## CdHgZn₂Te₄ in Pm
SevenNet-l3i5+D3(BJ) (machine-learned potential) results
formation energy from the elements: -0.31 eV per atom

## Pd5Cu3 in P4/mmm
r²SCAN+D3(BJ)-ATM results
formation energy from the elements: -0.08 eV per atom

## CsRb₃P₂I₁₀ in Pmm2
HSE results
formation energy from the elements: -0.92 eV per atom

## Li₄Pd₂GaAl in P6̄m2
mBEEF results
remark: doubtful: it includes the strain energy of another functional's geometry
formation energy from the elements: -0.53 eV per atom